DFT results

1. Zn<sub>5</sub>SeTe<sub>4</sub> [I-4]: DFT-LDA mean electron effective mass 0.07 m_e
2. Sr2YScPt4Zn2 [C222]: HSE06 hybrid DFT bulk modulus 82 GPa